Calculated properties

We ran r²SCAN on zinc blende GaN with Nd on 16.7% of the cation sites (stress-free, one quasi-random Ga40Nd8N48 cell) (remark: not checked against measurements) and found that its energy referenced to the wurtzite polymorph is 43.2 meV per formula unit.
We ran LDA on rock salt AlN with Zn on 33.3% of the cation sites and Ta on 16.7% of the cation sites (stress-free, one quasi-random Al24Zn16Ta8N48 cell) (remark: the same calculation in r2SCAN+rVV10 missed its lab check) and found that its energy referenced to the wurtzite polymorph is 207.4 meV per formula unit.
We ran HSE06 on r²SCAN+rVV10 geometries on layered hexagonal (held flat) Zn0.67Mg0.33O with uncompensated vacancies on 2.08% of the O sites (stress-free, one quasi-random Zn32Mg16O47 cell) (remark: not checked against measurements) and found that its energy referenced to the wurtzite polymorph is 69.4 meV per formula unit.
When rock-salt GaN doped with 8.33 at.% Dy (cation basis) (stress-free, one quasi-random Ga44Dy4N48 cell) is calculated with r²SCAN (remark: the same calculation in r2SCAN+rVV10 missed its lab check), the energy referenced to the wurtzite polymorph is 811.6 meV per formula unit.
We ran LDA on ZB GaN containing 8.33% magnesium and 8.33% zirconium (cation basis) (stress-free, one quasi-random Ga40Mg4Zr4N48 cell) (remark: not checked against measurements) and found that its energy referenced to the wurtzite polymorph is 16.7 meV per formula unit.
When ZB AlN containing 12.5% magnesium and 12.5% hafnium (cation basis) (stress-free, one quasi-random Al36Mg6Hf6N48 cell) is calculated with GGA-PBEsol (remark: not checked against measurements), the energy referenced to the wurtzite polymorph is 47.8 meV per formula unit.
When zinc blende GaN with Be on 18.8% of the cation sites and compensating vacancies on 6.25% of the N sites (stress-free, one quasi-random Ga39Be9N45 cell) is calculated with r²SCAN (remark: not checked against measurements), the energy referenced to the wurtzite polymorph is 46.9 meV per formula unit.
We ran r²SCAN+rVV10 on Cd-substituted ZnO in the zinc blende structure, with a Cd cation site fraction of 50% (stress-free, one quasi-random Zn24Cd24O48 cell) (remark: not checked against measurements) and found that its energy referenced to the wurtzite polymorph is 19.6 meV per formula unit.
When Mg/O co-substituted zinc-blende GaN with cation-site Mg and anion-site O fractions of 2.08% and 2.08% respectively (stress-free, one quasi-random Ga47MgN47O cell) is calculated with LDA (remark: not checked against measurements), the energy referenced to the wurtzite polymorph is 12.4 meV per formula unit.
When (Hf, C)-codoped AlN in the layered hexagonal structure (buckling fixed at zero, 8.33% cation and 8.33% anion substitution, respectively) (stress-free, one quasi-random Al44Hf4C4N44 cell) is calculated with GGA-PBEsol (remark: not checked against measurements), the energy referenced to the wurtzite polymorph is 153.2 meV per formula unit.
When Yb-substituted GaN in the zinc blende structure, with an Yb cation site fraction of 25% (stress-free, one quasi-random Ga36Yb12N48 cell) is calculated with LDA (remark: not checked against measurements), the energy referenced to the wurtzite polymorph is 63.6 meV per formula unit.
When La-substituted AlN in the zinc blende structure, with a La cation site fraction of 16.7% (stress-free, one quasi-random Al40La8N48 cell) is calculated with r²SCAN (remark: not checked against measurements), the energy referenced to the wurtzite polymorph is -2.4 meV per formula unit.
We ran HSE06 on r²SCAN+rVV10 geometries on rock salt Ga0.75Sc0.25N with Gd on 8.33% of the cation sites (stress-free, one quasi-random Ga32Sc12Gd4N48 cell) (remark: the same calculation in r2SCAN+rVV10 missed its lab check) and found that its energy referenced to the wurtzite polymorph is 474.6 meV per formula unit.
We ran HSE06 on r²SCAN+rVV10 geometries on layered hexagonal (held flat) AlN with B on 16.7% of the cation sites, with the dopants confined to every second basal plane (stress-free, Al40B8N48 cell) (remark: not checked against measurements) and found that its energy referenced to the wurtzite polymorph is 310.0 meV per formula unit.
When Mg/Sn co-doped rocksalt AlN with 12.5% Mg and 12.5% Sn on the cation sites (stress-free, one quasi-random Al36Mg6Sn6N48 cell) is calculated with HSE06 on r²SCAN+rVV10 geometries (remark: the same calculation in r2SCAN+rVV10 missed its lab check), the energy referenced to the wurtzite polymorph is 295.9 meV per formula unit.
We ran LDA on ZB AlN containing 33.3% calcium and 16.7% tantalum (cation basis) (stress-free, one quasi-random Al24Ca16Ta8N48 cell) (remark: not checked against measurements) and found that its energy referenced to the wurtzite polymorph is 76.0 meV per formula unit.
We ran HSE06 on r²SCAN+rVV10 geometries on (Ca, Zr) co-doped layered hexagonal AlN with 4.17% Ca and 4.17% Zr on the cation sites, layers held flat (stress-free, one quasi-random Al44Ca2Zr2N48 cell) (remark: not checked against measurements) and found that its energy referenced to the wurtzite polymorph is 195.8 meV per formula unit.
We ran HSE06 on r²SCAN+rVV10 geometries on zinc blende ZnO with uncompensated vacancies on 6.25% of the O sites (stress-free, Zn48O45 cell) (remark: not checked against measurements) and found that its energy referenced to the wurtzite polymorph is 20.9 meV per formula unit.
We ran r²SCAN+rVV10 on zinc blende AlN with Sc on 41.7% of the cation sites (stress-free, one quasi-random Al28Sc20N48 cell) (remark: not checked against measurements) and found that its energy referenced to the wurtzite polymorph is 115.6 meV per formula unit.
We ran GGA-PBEsol on layered hexagonal GaN doped with 16.7 cat% B, held flat (stress-free, one quasi-random Ga40B8N48 cell) (remark: not checked against measurements) and found that its energy referenced to the wurtzite polymorph is 391.3 meV per formula unit.
When zinc blende Al0.67Sc0.33N with B on 12.5% of the cation sites (stress-free, one quasi-random Al26Sc16B6N48 cell) is calculated with GGA-PBEsol (remark: not checked against measurements), the energy referenced to the wurtzite polymorph is 131.3 meV per formula unit.
We ran LDA on rock-salt GaN with 12.5% Ge substitution and 4.17% compensating cation vacancies (both per cation site) (stress-free, one quasi-random Ga40Ge6N48 cell) (remark: the same calculation in r2SCAN+rVV10 missed its lab check) and found that its energy referenced to the wurtzite polymorph is 742.4 meV per formula unit.
We ran r²SCAN on layered hexagonal AlN doped with 41.7 cat% Gd, held flat (stress-free, one quasi-random Al28Gd20N48 cell) (remark: not checked against measurements) and found that its energy referenced to the wurtzite polymorph is 200.7 meV per formula unit.
When zinc blende Al0.75Sc0.25N with Ga on 25% of the cation sites (stress-free, one quasi-random Al24Sc12Ga12N48 cell) is calculated with HSE06 on r²SCAN+rVV10 geometries (remark: not checked against measurements), the energy referenced to the wurtzite polymorph is 88.6 meV per formula unit.
We ran LDA on (Ca, Ta) co-doped layered hexagonal GaN with 25% Ca and 12.5% Ta on the cation sites, layers held flat (stress-free, one quasi-random Ga30Ca12Ta6N48 cell) (remark: not checked against measurements) and found that its energy referenced to the wurtzite polymorph is 187.0 meV per formula unit.
When zinc blende Al0.67Sc0.33N with Ga on 25% of the cation sites (stress-free, one quasi-random Al20Sc16Ga12N48 cell) is calculated with r²SCAN (remark: not checked against measurements), the energy referenced to the wurtzite polymorph is 84.7 meV per formula unit.
When ZB AlN containing 25% magnesium and 25% hafnium (cation basis) (stress-free, one quasi-random Al24Mg12Hf12N48 cell) is calculated with LDA (remark: not checked against measurements), the energy referenced to the wurtzite polymorph is 91.7 meV per formula unit.
When B3 (zinc blende) Al0.67Sc0.33N with compensating vacancy fractions of 4.17% on the cation site and 4.17% on the N site (stress-free, one quasi-random Al30Sc16N46 cell) is calculated with HSE06 on r²SCAN+rVV10 geometries (remark: not checked against measurements), the energy referenced to the wurtzite polymorph is 135.4 meV per formula unit.
We ran r²SCAN+rVV10 on layered hexagonal AlN (layers constrained to be planar) doped with 12.5% Zn on the cation sublattice and charge-compensated by 4.17% vacancies on the N sublattice (stress-free, one quasi-random Al42Zn6N46 cell) (remark: not checked against measurements) and found that its energy referenced to the wurtzite polymorph is 196.4 meV per formula unit.
We ran LDA on layered hexagonal (held flat) Al0.67Sc0.33N with Be on 2.08% of the cation sites and O on 2.08% of the anion sites (stress-free, one quasi-random Al31Sc16BeN47O cell) (remark: not checked against measurements) and found that its energy referenced to the wurtzite polymorph is 38.5 meV per formula unit.
We ran HSE06 on r²SCAN+rVV10 geometries on rock-salt Al0.67Sc0.33N with 12.5% Ge substitution and 4.17% compensating cation vacancies (both per cation site) (stress-free, one quasi-random Al24Sc16Ge6N48 cell) (remark: the same calculation in r2SCAN+rVV10 missed its lab check) and found that its energy referenced to the wurtzite polymorph is 149.6 meV per formula unit.
We ran HSE06 on r²SCAN+rVV10 geometries on (Mg, O)-codoped rock-salt AlN with 8.33% of the cations replaced by Mg and 8.33% of the anions by O (stress-free, one quasi-random Al44Mg4N44O4 cell) (remark: the same calculation in r2SCAN+rVV10 missed its lab check) and found that its energy referenced to the wurtzite polymorph is 247.1 meV per formula unit.